{"compound": "amorphous InGaZnO4 of low density (4.75 g/cm³)", "system": "O atom (neighbours Ga at 1.82 Å (which has 4 O), In at 2.10 Å (4 O), In at 2.23 Å (5 O); 3.16 Å from the defect) at an O vacancy (charge +2; the missing O was bonded to 1 In and 2 Zn; nearest metals In at 2.3 Å, Zn at 2.5 Å, Zn at 2.8 Å, Ga at 3.2 Å and Ga at 3.4 Å)", "method": "LAK on r2SCAN geometries", "remark": "such values missed their lab check; a learned potential made the glass", "quadrupole coupling C_Q of ¹⁷O [MHz]": 4.19, "field-gradient asymmetry η": 0.30}